First-principles data

1. W (space group Im-3m, cubic), freestanding [111]-oriented nanowire, 0.61 nm in diameter,, longitudinal transport at 300 K, 5 atoms per period: RPBE on rescaled r²SCAN geometries (remark: not checked against measurements) ballistic conductance G<sub>b</sub> 6.18 G₀, ballistic conductance per unit area 1.62 ×10¹⁵ S/m², specific ballistic conductance (G/A) divided by its bulk value 1.88, conductivity relative to bulk at the same constant relaxation time 1.14
2. α-cristobalite SiO2(101) with 4.9 single silanols per nm², band of the Si-O stretch of O bonded to Hf and Si (mixed with the Hf-O stretch of O bonded to Hf and Si; one mode per cell) at the reacting site after the step O-HfCl3* + H2O → O-HfCl2(OH)* + HCl (earlier: HfCl4 binds at O-H and loses Cl as HCl), 1.6 nm² cell: DFT-PBEsol (remark: not checked against measurements; the product may have lower forms) infrared intensity per cell for polarization perpendicular to the surface 7.5 km/mol
3. bare TiN(100), reaction Si2Cl6 → Si(SiCl3)Cl2* + Cl*, 1.16 nm² cell: optB88-vdW//r²SCAN+rVV10 (remark: r2SCAN+rVV10 missed its lab check on barriers; a lower path may exist; an unconfirmed saddle) transition-state level, with the zero of energy at the separated reactants -2.86 eV
4. CCHCHCHC* on N-precovered Ru(0001), 3.9 N nm⁻², cell cross-section 1.02 nm^2: RPBE//rev-vdW-DF2 (remark: the same calculation in rev-vdW-DF2 missed its lab check on clean surfaces; the layer rearranges into a higher form than its reference, and a lower one may exist; the search may have missed a lower arrangement of the layer) formation energy (reference species: CH<sub>4</sub>(g), H<sub>2</sub>(g)) 6.62 eV, coverage-induced change in adsorption energy from the clean surface (positive if weaker) 1.03 eV
5. the gas-phase dissociative electron attachment e⁻ + SO2(OH) → SO2 + OH⁻: ωB97M-V//ωB97X-D3(BJ) (remark: not checked against measurements) E<sub>th</sub> (thermochemical, 0 K) -0.59 eV
6. InGaZnO<sub>4</sub> (amorphous, quench rate = 3 K/ps), O atom (bonded to 1 In, 1 Ga and 1 Zn; 3.16 Å from the defect) at an O vacancy (charge +2; the missing O was bonded to 2 Ga and 2 Zn; nearest metals Ga at 2.1 Å, Zn at 2.2 Å, Zn at 2.3 Å, Ga at 2.3 Å and In at 3.4 Å): LAK on r²SCAN geometries (remark: such values missed their lab check; a learned potential made the glass) C_Q(¹⁷O) 4.60 MHz
7. AlH2Cp adsorbed on Al/Ni-terminated NiAl(110): r²SCAN+rVV10//rev-vdW-DF2 (remark: the same calculation in rev-vdW-DF2 missed its lab check on binding energies; some starts fell apart, so it may be short-lived) ΔG<sub>ads</sub> (harmonic approximation, 200 °C, 10 Pa) -1.25 eV, ΔG<sub>ads</sub> (harmonic approximation, 300 °C, 10 Pa) -0.99 eV, ΔG<sub>ads</sub> (harmonic approximation, 400 °C, 10 Pa) -0.74 eV
8. two-HF pathway for Si–O cleavage in the Si(OSiH<sub>3</sub>)<sub>2</sub>(OH)-OSiH<sub>3</sub> model of SiO<sub>2</sub> in aqueous solution, 3 additional explicit water molecules, 1 M preassociated etchant, associative pathway: r²SCAN-D4/SMD//B3LYP-D4 (remark: this method missed its lab check; in ωB97M-V/SMD it lies below a neighboring minimum, so is no barrier from that side) ΔG‡(TS2, H transfer) measured from the separated reactants at 25 °C 42.8 kJ mol⁻¹, ΔG(TS3, Si–O cleavage) vs. separated reactants at 25 °C 45.4 kJ mol⁻¹